{"compound": "ordered CdS₀.₇₅Se₀.₂₅", "space_group": "P-4m2, tetragonal", "system": "neutral Cd vacancy defect (Vac_Cd) (next to 2 S and 2 Se), 32-atom cell, from the pure elements", "method": "PBEsol", "formation energy [eV]": 3.65}
{"compound": "Ga₂BiSbO₈", "space_group": "Cmmm, orthorhombic", "system": "neutral Ga vacancy defect (Vac_Ga), 48-atom cell, from the pure elements", "method": "PBEsol", "formation energy [eV]": 10.40}
{"compound": "KNa₂LaCl₆", "space_group": "R3, rhombohedral", "system": "neutral antisite La on the Na sublattice (La_Na) (site 2 of 2), 30-atom cell, from the pure elements", "method": "MACE-MPA-0 (machine-learned potential)", "formation energy [eV]": 0.80}
{"compound": "G-phase Ti₆Ni₇Al₁₆", "system": "neutral Al vacancy defect (Vac_Al) (12-fold site), 29-atom cell, from the pure elements", "method": "BLYP", "remark": "doubtful: it includes the strain energy of another functional's geometry", "formation energy [eV]": 1.48}
{"compound": "NbPt₃", "space_group": "I4/mmm, tetragonal", "system": "neutral B interstitial (Bᵢ), 36-atom cell, Pt-rich", "method": "HSE06", "remark": "doubtful: it includes the strain energy of another functional's geometry", "formation energy [eV]": 1.05}
{"compound": "C₂BiO₃", "space_group": "C2/m, monoclinic", "system": "neutral O vacancy defect (Vac_O) (5-fold site), 36-atom cell, from the pure elements", "method": "r²SCAN+rVV10", "remark": "doubtful: it includes the strain energy of another functional's geometry", "formation energy [eV]": 3.94}
{"compound": "Cd₂HgZn₃S₆", "space_group": "P3m1, trigonal", "system": "neutral Li interstitial (Liᵢ), 36-atom cell, from the pure elements", "method": "PBEsol", "remark": "doubtful", "formation energy [eV]": -0.12}
{"compound": "Pt9Pd2Au", "space_group": "P4/mmm", "system": "neutral Pd-on-Pt antisite (site 1 of 4), 24-atom cell, from the pure elements", "method": "HSE06", "remark": "doubtful: it includes the strain energy of another functional's geometry", "formation energy [eV]": -0.25}
{"compound": "AgAu₃Sn", "space_group": "C2/c, monoclinic", "system": "neutral antisite Au on the Sn sublattice (Au_Sn), 30-atom cell, from the pure elements", "method": "SG4", "remark": "doubtful: it includes the strain energy of another functional's geometry", "formation energy [eV]": 0.49}
{"compound": "CoCu₄Al₂", "space_group": "I4mm, tetragonal", "system": "neutral antisite Cu on the Al sublattice (Cu_Al) (site 1 of 2), 35-atom cell, from the pure elements", "method": "r²SCAN", "formation energy [eV]": -0.42}
{"compound": "Pb₇S₃SeTe₃", "space_group": "Cm, monoclinic", "system": "neutral antisite Pb on the S sublattice (Pb_S) (site 3 of 3), 42-atom cell, from the pure elements", "method": "PBEsol", "remark": "doubtful", "formation energy [eV]": 2.87}
{"compound": "Sr₃Zn₂Al₇", "space_group": "C2/m, monoclinic", "system": "neutral Sr vacancy defect (Vac_Sr) (16-fold site), 36-atom cell, from the pure elements", "method": "PBEsol", "formation energy [eV]": 2.14}
{"compound": "CaH₁₂O₆Cl₂", "space_group": "P321, trigonal", "system": "neutral Cl vacancy defect (Vac_Cl), 42-atom cell, from the pure elements", "method": "r²SCAN", "formation energy [eV]": 4.59}
{"compound": "Ca₂CdI₆", "space_group": "P-31m, trigonal", "system": "neutral Ca vacancy defect (Vac_Ca), 27-atom cell, from the pure elements", "method": "MACE-MPA-0+D3(BJ) (machine-learned potential)", "formation energy [eV]": 6.26}
{"compound": "Sc3In", "space_group": "Pm-3m", "system": "neutral In vacancy, 32-atom cell, Sc-rich", "method": "PET-OMat-S (machine-learned potential)", "formation energy [eV]": 2.11}
{"compound": "GaAl₆P₂As₅", "space_group": "Imm2, orthorhombic", "system": "neutral interstitial Al (Alᵢ), 28-atom cell, from the pure elements", "method": "WC", "remark": "doubtful: it includes the strain energy of another functional's geometry", "formation energy [eV]": 2.67}
{"compound": "CsTiTe2", "space_group": "C2/c", "system": "neutral Ti vacancy, 32-atom cell, from the pure elements", "method": "r²SCAN+D3(BJ)", "remark": "doubtful: it includes the strain energy of another functional's geometry", "formation energy [eV]": 2.53}
{"compound": "Cd₂Zn₅S₆Se", "space_group": "R3m, rhombohedral", "system": "neutral Zn vacancy defect (Vac_Zn) (site 2 of 5), 42-atom cell, from the pure elements", "method": "r²SCAN", "formation energy [eV]": 4.44}
{"compound": "Cd₆SSe₂Te₃", "space_group": "C222, orthorhombic", "system": "neutral Se vacancy defect (Vac_Se), 24-atom cell, from the pure elements", "method": "r²SCAN", "formation energy [eV]": 2.91}
{"compound": "K₂Ca₂PAs", "space_group": "P4mm, tetragonal", "system": "neutral H interstitial (Hᵢ), 24-atom cell, from the pure elements", "method": "r²SCAN+D3(BJ)-ATM", "remark": "doubtful: it includes the strain energy of another functional's geometry", "formation energy [eV]": 1.20}
{"compound": "AlGeTe₃", "system": "neutral Al vacancy defect (Vac_Al) in a sheet, 40-atom cell, from the pure elements", "method": "r²SCAN", "formation energy [eV]": 3.52}
{"compound": "ordered Cd₀.₈Zn₀.₂Te", "space_group": "I-4, tetragonal", "system": "neutral Te vacancy defect (Vac_Te) (next to 4 Cd), 30-atom cell, from the pure elements", "method": "MACE-MPA-0 (machine-learned potential)", "formation energy [eV]": 2.55}
{"compound": "Ga7As2Sb5", "space_group": "I-4m2", "system": "neutral Ga vacancy (site 3 of 4), 28-atom cell, from the pure elements", "method": "SG4", "remark": "doubtful: it includes the strain energy of another functional's geometry", "formation energy [eV]": 2.52}
{"compound": "HfPtNi4", "space_group": "F-43m", "system": "neutral Hf-on-Ni antisite, 24-atom cell, from the pure elements", "method": "rMS-RPBEl", "remark": "doubtful: it includes the strain energy of another functional's geometry", "formation energy [eV]": 0.22}
{"compound": "Cd₃Hg₄ZnTe₈", "space_group": "Pm, monoclinic", "system": "neutral Cd vacancy defect (Vac_Cd) (site 3 of 3), 32-atom cell, from the pure elements", "method": "PET-MAD-S 1.6 (machine-learned potential)", "formation energy [eV]": 2.20}
{"compound": "CaY₃Ag₄", "space_group": "P4/mmm, tetragonal", "system": "neutral C interstitial (Cᵢ), 32-atom cell, from the pure elements", "method": "PBEsol", "formation energy [eV]": 0.81}
{"compound": "ordered In₀.₆Al₀.₄Sb", "space_group": "Cm, monoclinic", "system": "neutral Al vacancy defect (Vac_Al), 30-atom cell, from the pure elements", "method": "SevenNet-0 (machine-learned potential)", "formation energy [eV]": 1.18}
{"compound": "SnGe₃Si₂N₈", "space_group": "C2/m, monoclinic", "system": "neutral antisite Si on the Ge sublattice (Si_Ge) (6-fold site), 28-atom cell, from the pure elements", "method": "AM05", "remark": "doubtful: it includes the strain energy of another functional's geometry", "formation energy [eV]": -2.71}
{"compound": "Zr₂TiNb₃N₆", "space_group": "P3m1, trigonal", "system": "neutral antisite Ti on the Nb sublattice (Ti_Nb) (site 2 of 3), 48-atom cell, from the pure elements", "method": "r²SCAN", "formation energy [eV]": -0.82}
{"compound": "Zr₈C₄O", "space_group": "P-4m2, tetragonal", "system": "neutral interstitial Zr (Zrᵢ), 26-atom cell, from the pure elements", "method": "r²SCAN+rVV10", "formation energy [eV]": 5.23}
{"compound": "V₈Co", "space_group": "I4/mmm, tetragonal", "system": "neutral vanadium vacancy defect (Va_V) (next to 1 Co and 13 V), 27-atom cell, Co-rich", "method": "HSE06", "remark": "doubtful: it includes the strain energy of another functional's geometry", "formation energy [eV]": 2.77}
{"compound": "La₅AgSn₂", "space_group": "I4/mmm, tetragonal", "system": "neutral antisite La on the Sn sublattice (La_Sn), 32-atom cell, from the pure elements", "method": "mBEEF", "remark": "doubtful: it includes the strain energy of another functional's geometry", "formation energy [eV]": 2.36}